Calculated properties

According to DFT-r2SCAN, F diffusion along the Σ5 (210)[001] symmetric tilt grain boundary in fcc Al (remark: this method missed its lab check) has a substitutional F energy relative to the most stable F site there of 0.00 eV, an excess energy of the F_Al–V_Al defect complex over the most favorable F state there of 0.18 eV and a relative energy of interstitial F, referenced to the most stable F state there of 0.22 eV.